With rev-vdW-DF2, we obtain for Bi$_{2}$CoAlO$_{6}$ (Pmm2, no. 25) (biaxially strained by -0.8% in the (001) plane) (remark: not the ground state) a V/N of 12.6 Å3/atom.